DFT results

Formula & Method & Remark & ΔE‡ from the separately adsorbed reactants [eV] \\
\hline
the reaction CH2C(CH)CH2* + O* → CH2C(C)CH2* + OH* on Ru(10-15) & optB88-vdW//rev-vdW-DF2 & the same calculation in rev-vdW-DF2 missed its lab check & 1.58 \\
surface step CH$_2$CH(CH$_2$)O* + O* → CH$_2$CH(CH)O* + OH* on the (321) face of molybdenum & RPBE//rev-vdW-DF2 & - & 2.17 \\